Calculated properties

Task: estimate the HSE06+D3 result for a 2D sheet of triclinic S3Sb2 [P-1] (2-layer slab).
Answer: average electron effective mass 0.68 m₀

Task: estimate the r2SCAN+D3(BJ)-ATM result for the (100) surface plane of orthorhombic B2NP [Pmn2_1] (10.0-Å-thick slab).
Answer: surface formation energy 0.2 J/m2

Task: estimate the DFT-r2SCAN result for tetragonal C3Ca4Fe4NP4 [I4mm].
Answer: volume per atom 14 Å³/atom

Q: What does DFT-r2SCAN give for the (11-20) surface of In3GaPAs3 [P3m1] (8.4 Å film)?
A: The electron affinity χ is 3.8 eV.

Task: estimate the DFT-HSE06 result for the (100) surface plane of tetragonal Ni8P [I4/mmm] (10.9-Å-thick slab) (remark: doubtful: the cells may be in different spin or electronic states, so their differences needn't come from the stated change).
Answer: magnetic moment 0.7 μB per atom

Task: estimate the DFT-r2SCAN result for a titanium-for-iridium substitution (Ti(Ir)) in L12 Ir3V (substitution level 1/24).
Answer: lattice parameter a 3.815 Å, ⟨dNN⟩ (dopant site, 12-fold coordination) 2.720 Å and relative variation of the volume per atom 0.424 %

Task: estimate the vdW-DF3-opt2 result for rhombohedral Al4As4SeZn [R3m] (remark: doubtful).
Answer: average electron effective mass 0.11 m₀

Task: estimate the DFT-PBEsol result for a manganese-for-vanadium substitution (Mn(V)) in tetragonal O6Ta2V [P4_2/mnm] (substitution level 1/4) (remark: not the ground state).
Answer: computed highest occupied to lowest unoccupied eigenvalue gap 0.000 eV

Q: What does DFT-r2SCAN give for orthorhombic HfO8RuW2 [Cmm2]?
A: The density of states N(E) averaged over approximately EF ± 0.4 eV is 0.325 states/eV per atom.

Task: estimate the DFT-PBEsol result for the (11-20) surface plane of hexagonal GeMg4Rh2Sn [P-6m2] (11.0-Å-thick slab).
Answer: density of states N(E) averaged over approximately EF ± 0.2 eV 0.466 states/eV per atom

Q: What does HSE12 give for a neutral gallium antisite on the platinum site (Ga(Pt)) in tetragonal BaGa3Pt [I4mm] (calculated in a cell of 25 atoms)?
A: The density of states N(E) averaged over approximately EF ± 0.4 eV is 0.366 states/eV per atom.

Q: What does DFT-PBEsol give for a neutral indium antisite on the gold site (In(Au)) (site 4 of 5) in triclinic Au5In6Sb4 [P1] (calculated in a cell of 30 atoms)?
A: The density of states N(E) averaged over approximately EF ± 0.4 eV is 0.374 states/eV per atom.

Task: estimate the DFT-r2SCAN result for the (11-20) surface plane of rhombohedral Ba2CaSr [R3m] (8.3-Å-thick slab).
Answer: nearest-neighbor distance averaged over all atoms 4.155 Å, slab thickness between the outermost nuclei 7.117 Å and closest atom–atom distance 3.948 Å

Task: estimate the HSE12s result for the (0001) surface plane of rhombohedral Ni9Ti2Zr [R-3m] (6.2-Å-thick slab).
Answer: density of states N(E) averaged over approximately EF ± 0.2 eV 0.455 states/eV per atom

Q: What does DFT-HSE06 give for triclinic F12MnTa2 [P-1]?
A: The magnetic moment is 0.3 μB per atom.

Q: What does PBEsol+DMFT give for Sc substituting for Ca in CaFeO2Cl [C2/m] (1 in 6) (remark: not the ground state)?
A: The max. long-lived d moment (PM state) is 4.721 μB and the maximum equal-time d-shell moment is 4.746 μB.

Q: What does PBEsol+D3(BJ) give for trigonal CaF6GaLi [P312] (remark: doubtful: it includes the strain energy of another functional's geometry)?
A: The ΔEf is -3.2 eV per atom.

Task: estimate the PET-OMat-S+D3(BJ) (machine-learned potential) result for the (11-20) surface of GaAl2B2As5 [R3m] (5.6 Å film).
Answer: surface formation energy 0.8 J/m2

Task: estimate the DFT-r2SCAN result for hexagonal Al3CrGe2La3 [P-62m].
Answer: density of states N(E) averaged over approximately EF ± 0.2 eV 0.339 states/eV per atom, spin polarisation near the Fermi level -16.59 % and maximum local spin moment 3.389 μB

Q: What does MS1 give for CsTlTeSe2 [C2/m]?
A: The computed energy band gap is 0.0 eV.

Task: estimate the PBEsol+U result for a neutral vacancy on the tungsten sublattice (V(W)) in monoclinic FeLiO8W2 [C2/c] (calculated in a cell of 48 atoms) (remark: not the ground state).
Answer: net μ_spin per cell 14 μB and maximum local spin moment 3.503 μB

Q: What does DFT-r2SCAN give for a neutral vacancy on the lanthanum sublattice (V(La)) in triclinic La2ScTe6Y3 [P-1] (calculated in a cell of 36 atoms)?
A: The density of states N(E) averaged over approximately EF ± 0.4 eV is 0.638 states/eV per atom.

Task: estimate the r2SCAN+rVV10 result for the (110) surface of MnSn4Te5 [I4] (20.7 Å film) (remark: not the ground state).
Answer: maximum local spin moment 4.579 μB

Q: What does r2SCAN+SOC give for trigonal Ga2SrYZn2 [P-3m1] (remark: doubtful: it includes the strain energy of another functional's geometry)?
A: The ΔEf is -0.6 eV per atom.

Task: estimate the DFT-r2SCAN result for orthorhombic CaInMg [Pnma].
Answer: ΔEf -0.4 eV per atom

Q: What does DFT-PBEsol give for a neutral Ni-on-Pt antisite (next to 7 Al and 1 Ni) in Pt3NiCuAl7 [Amm2] (24-atom cell, from the pure elements)?
A: The defect formation enthalpy ΔHf is 1.3 eV.

Q: What does DFT (LDA) give for a 2D sheet of orthorhombic ClOSc [Pmmn] (1-layer-thick film)?
A: The average electron effective mass is 1.16 m₀.

Task: estimate the DFT-PBEsol result for Nb substituting for Pt (11-fold site) in Pt2Si [P31m] (1 in 18).
Answer: lattice parameter a 6.470 Å, c lattice constant 3.643 Å, ⟨dNN⟩ (dopant site, 11-fold coordination) 2.860 Å and relative variation of the volume per atom 1.072 %

Task: estimate the DFT-PBEsol result for tetragonal BiIn [P4/nmm].
Answer: density of states N(E) averaged over approximately EF ± 0.4 eV 0.341 states/eV per atom

Q: What does HISS give for the (010) surface plane of orthorhombic GeInLa2 [Amm2] (13.9-Å-thick slab)?
A: The density of states N(E) averaged over approximately EF ± 0.2 eV is 0.772 states/eV per atom.

Task: estimate the PBEsol+DMFT result for MgNi2As [Cmcm].
Answer: max. long-lived d moment (PM state) 0.046 μB, maximum equal-time d-shell moment 0.952 μB and m*/m_band 1.274

Task: estimate the r2SCAN+rVV10 result for tetragonal AlMo2Rh [P4/mmm].
Answer: density of states N(E) averaged over approximately EF ± 0.4 eV 0.652 states/eV per atom